First-principles data

Crystal  Case  Functional  Remark  Result
bare W(110) surface  reaction MoCl5 → MoCl4* + Cl* at a full inhibitor layer of 1,3-dimethylimidazol-2-ylidene (bound by IMe → C5H7N2* + ½ H2; 3.4 per nm²), 1.48 nm² cell, gas at 10 Pa  transition-state theory on rev-vdW-DF2//r²SCAN+rVV10  not checked against measurements; an unconfirmed saddle; the inhibitors move aside, over an unknown barrier; with estimated vibrations  log10 of the reverse rate constant in s⁻¹ (400 °C) 9.6; log10 of the forward rate per site in s⁻¹, ignoring the reverse reaction (400 °C) 4.1
clean TiN(100) surface  reaction Ru(PhEt)(Et-chd) → Ru(PhEt)* + Et-chd* (Ru(PhEt)(Et-chd) = (1-ethyl-1,4-cyclohexadiene)(ethylbenzene)ruthenium) at a full inhibitor layer of bis(dimethylamino)dimethylsilane (bound by SiMe2(NMe2)2 → SiC4H12N* + C2H6N*; 1.1 per nm²), 1.78 nm² cell, gas at 10 Pa  transition-state theory on optB88-vdW//r²SCAN+rVV10  not checked against measurements; a spectator ligand has slipped on or left its metal; a structure isn't fully relaxed; from a constrained structure, not a true saddle; with estimated vibrations  log10 of the reverse rate constant in s⁻¹ (250 °C) -12.1; log10 of the reaction probability per collision (250 °C) -21.9
amorphous Al2O3 with 7.2 OH per nm²  reaction O-H* + WCl5 → O-WCl4* + HCl, 1.11 nm² cell, gas at 10 Pa  transition-state theory on HSE06-D3(BJ)//r²SCAN+rVV10  r2SCAN+rVV10 missed its lab check on sticking probabilities; a lower path may exist; one patch of a glass that a learned potential made; the slab has a lower form; with estimated vibrations  log10 of the reverse rate constant in s⁻¹ (250 °C) 4.9; log10 of the reaction probability per collision (250 °C) 0.0
bare Ru(0001) surface  reaction Hf(NMe2)4 → C8H23HfN4* + H* (by C-H scission; Hf(NMe2)4 = tetrakis(dimethylamido)hafnium) at a full inhibitor layer of diethyl sulfide (bound by Et2S → C2H5S* + C2H5*; 2.5 per nm²), less one molecule per cell,, 1.57 nm² cell, gas at 10 Pa  transition-state theory on r²SCAN+rVV10  not checked against measurements; no path to this product was searched; the inhibitors move aside, over an unknown barrier; with estimated vibrations  log10 of the reverse rate constant in s⁻¹ (250 °C) -1.6
bare Cu(111)  reaction Hf(MeCp)2Me(OMe) → Hf(MeCp)2(OMe)* + Me* (Hf(MeCp)2Me(OMe) = methoxo(methyl)bis(methylcyclopentadienyl)hafnium) at a full inhibitor layer of butylphosphonic acid (bound by BuPO3H2 → PC4H10O3* + ½ H2; 5.4 per nm²), 1.48 nm² cell, gas at 10 Pa  transition-state theory on optB88-vdW//r²SCAN+rVV10  not checked against measurements; a product has no bond to the surface, and might desorb; a surface atom is drawn up, over an unknown barrier; from a constrained structure, not a true saddle; the inhibitors move aside, over an unknown barrier; the top may be a constrained point on the way into the layer; with estimated vibrations  log10 of the reverse rate constant in s⁻¹ (250 °C) 8.6
a-Si3N4 with an areal density of 4.3 per nm² for NH2 and 4.3 per nm² for NH  reaction NMe3 → C3H9N* (in which the surface's N-Si bond parts; NMe3 = trimethylamine), 1.16 nm² cell, gas at 10 Pa  transition-state theory on HSE06-D3(BJ)//r²SCAN+rVV10  r2SCAN+rVV10 missed its lab check on sticking probabilities; its edge-sharing tetrahedra may be unusually reactive; one patch of a glass that a learned potential made; other bonds change too; the slab has a lower form  log10 of the reverse rate constant in s⁻¹ (250 °C) 2.9
bare Mo(110)  reaction C6H17N2Si* + H2 → SiMe2(NMe2)2 + H* at a full inhibitor layer of bis(dimethylamino)dimethylsilane (bound by SiMe2(NMe2)2 → SiC6H17N2* + ½ H2; 2.0 per nm²), 1.54 nm² cell, gas at 10 Pa  transition-state theory on optB88-vdW//r²SCAN+rVV10  r2SCAN+rVV10 missed its lab check on layers' densities and losses; a barrierless path may exist; a higher saddle may lie on the way  log10 of the reverse rate constant in s⁻¹ (250 °C) 9.8; log10 of the reaction probability per collision (250 °C) -3.1
bare amorphous HfO2 surface  reaction [C4H9S]* + MoO2Cl2 → Cl* + [C4H9S]MoO2Cl at a full inhibitor layer of butanethiol (bound by BuSH → C4H9S* + H*; 0.8 per nm²), 1.19 nm² cell, gas at 10 Pa  transition-state theory on rev-vdW-DF2//r²SCAN+rVV10  not checked against measurements; an unconfirmed saddle; in the adsorbed product the ligand only bridges to the surface; one patch of a glass that a learned potential made; with estimated vibrations  log10 of the reverse rate constant in s⁻¹ (400 °C) 7.9